AMSET without the carriers' screening of phonons (r2SCAN's bands fitted to HSE06's, with spin-orbit coupling) gives Ag1 Al1 Te4 Zn2 (I-42m, no. 121) a relative contribution of polar optical phonons to hole scattering in the pure crystal at 600 K of 94 %, an AMSET peak σS² along the most favorable axis divided by σS² along the least favorable axis at equal p-type doping and 600 K of 1.0, a maximum p-type power factor along the best axis at 600 K from AMSET of 15.1 μW/(cm K²), an AMSET electrical conductivity at 600 K for a hole concentration of 10¹⁹ cm⁻³ of 45 S/cm and a μh (p = 10¹⁹ cm⁻³, 600 K, AMSET) of 28 cm²/(V s). AMSET without the carriers' screening of phonons (r2SCAN's bands fitted to HSE06's, with spin-orbit coupling) predicts that Ag2 In2 S5 Zn1 (Cm, no. 8) has a relative contribution of polar optical phonons to hole scattering in the pure crystal at 600 K of 89 %, an AMSET peak σS² along the most favorable axis divided by σS² along the least favorable axis at equal p-type doping and 600 K of 411.5, a maximum p-type power factor along the best axis at 600 K from AMSET of 10.8 μW/(cm K²), an AMSET electrical conductivity at 600 K for a hole concentration of 10¹⁹ cm⁻³ of 12 S/cm and a μh (p = 10¹⁹ cm⁻³, 600 K, AMSET) of 8 cm²/(V s).